Simulation summary

formula & space group & system & functional & ρ(300 K) [uOhm cm] \\
\hline
La1 Se1 Te1 Y1 & R3m, #160 & - & PBEsol & 36 \\
Cu2 Mg1 Sr1 Zn2 & P$\bar{3}$m1, #164 & - & r2SCAN & 9 \\
C2 Ga1 Ge1 Nb4 & P$\bar{6}$m2, #187 & - & r2SCAN & 26 \\
Au1 Ir1 Mo1 V1 & Pmmm, #47 & lattice parameters set to VMoIrRh values & r2SCAN & 21 \\